DFT results

PtHg2GaPb2 (R-3m), Ge_Ga defect, 1 out of 4 | GGA-PBE (remark: doubtful) | energy of substitution 0.47 eV
R8 Ge, Al_Ge defect (site 1 of 2), 1 out of 32 | GGA-PBE | energy of substitution 0.13 eV
Ga4Al2N5P (P3m1), Zn substituting for Al (next to 4 N), 1 in 8 | LDA | energy of substitution 1.96 eV
Li2InAlSe4 (I-4), Si_Al defect, 1 out of 4 | PET-OMat-S+D3(BJ) (machine-learned potential) | energy of substitution 1.79 eV
CdSnAs2 (R-3m), Zn_Cd defect, 1 out of 7 | GGA-PBEsol | energy of substitution 0.12 eV
SnSi5 (P2/m), Sb substituting for Sn, 1 in 4 | MACE-MPA-0 (machine-learned potential) | energy of substitution 0.07 eV
Zr2N (P42/mnm), Se_N defect, 1 out of 8 | LAK (remark: doubtful: it includes the strain energy of another functional's geometry) | energy of substitution 2.98 eV
Sc5GaN6 (C2/m), Mg_Sc defect (site 1 of 3), 1 out of 10 | PET-OMat-S (machine-learned potential) | energy of substitution 3.22 eV
HgSb2O6 (P-31m), Si_Sb defect, 1 out of 6 | PBE+D4 (remark: doubtful: it includes the strain energy of another functional's geometry) | energy of substitution -2.64 eV
GaAlN2 (P3m1), Se_N defect (site 3 of 6), 1 out of 24 | GGA-PBEsol (remark: doubtful) | energy of substitution 4.82 eV
Ti4Si3Ge (Fmmm), Ga substituting for Ge, 1 in 4 | PET-OMat-S (machine-learned potential) | energy of substitution 0.05 eV
BaHg (Pm-3m), Zn_Hg defect, 1 out of 16 | GGA-PBE | energy of substitution 0.75 eV
Cd4Zn2SSe5 (P3m1), Au_Zn defect (site 2 of 2), 1 out of 6 | r²SCAN | energy of substitution 2.47 eV
α-Pt2Si, Fe_Pt defect, 1 out of 16 | LDA (remark: doubtful: it includes the strain energy of another functional's geometry) | energy of substitution 0.64 eV
monoclinic beryllium dibromide (C2/c, monoclinic), substitutional Ag impurity at the Be site, 1 in 10 | PBE+D3(BJ) | energy of substitution 3.09 eV
BaNa2S2 (P-3m1), As_S defect, 1 out of 12 | GGA-PBE (remark: doubtful: it includes the strain energy of another functional's geometry) | energy of substitution 3.24 eV
HfTaNb4N6 (Pm), P_N defect (next to 1 Hf, 3 Nb and 2 Ta), 1 out of 12 | GGA-PBE (remark: doubtful: it includes the strain energy of another functional's geometry) | energy of substitution 3.21 eV
InGaPSb (P3m1), As_P defect (next to 1 Ga and 3 In), 1 out of 8 | GGA-PBEsol | energy of substitution 0.05 eV
CaAu2Cd (Fm-3m), Zn substituting for Au, 1 in 16 | PET-OMat-S (machine-learned potential) | energy of substitution 0.82 eV
Na2LiGaAs2 (Cmce), Ge_As defect (site 1 of 2), 1 out of 8 | BLYP+D3 (remark: doubtful: it includes the strain energy of another functional's geometry) | energy of substitution 1.64 eV
zinc-blende GaN (F-43m), P substituting for N, 1 in 27 | r²SCAN+rVV10 | energy of substitution 2.58 eV
beta-Si3N4, Ge_Si defect, 1 out of 12 | PW91 (remark: doubtful: it includes the strain energy of another functional's geometry) | energy of substitution 2.60 eV
Au2P3 (C2/m), Ag_Au defect (2-fold site), 1 out of 12 | r²SCAN | energy of substitution 0.29 eV
SnGe3Si2N8 (Pm), Sb_Si defect (site 1 of 2), 1 out of 4 | PET-OMat-S (machine-learned potential) | energy of substitution 4.41 eV
Ge7Si5 (R3), As_Si defect (site 1 of 5), 1 out of 10 | PET-OMAD-S (machine-learned potential) | energy of substitution 0.40 eV
InGa4Sb5 (Cm), Hg_Ga defect (site 3 of 4), 1 out of 12 | PET-MAD-S 1.6 (machine-learned potential) | energy of substitution 0.78 eV
Sn2Ge3 (Cm), As_Ge defect (site 6 of 6), 1 out of 18 | PET-OMat-S (machine-learned potential) | energy of substitution 0.04 eV
IrTe2 (P-3m1), I_Te defect, 1 out of 18 | rev-vdW-DF2 (remark: doubtful: it includes the strain energy of another functional's geometry) | energy of substitution -0.02 eV
TiTaNi4 (F-43m), Hf_Ti defect, 1 out of 4 | PET-OMat-S (machine-learned potential) | energy of substitution -0.28 eV
TiCrC2 (R-3m), Mo_Cr defect, 1 out of 7 | GGA-PBEsol | energy of substitution -0.19 eV
Co9S8 (I4/mmm), Fe_Co defect (7-fold site), 1 out of 18 | PET-OMat-S (machine-learned potential) | energy of substitution 0.05 eV
Al4Se3S (P3m1), Sn substituting for Al (site 2 of 4), 1 in 16 | rVV10 | energy of substitution 1.77 eV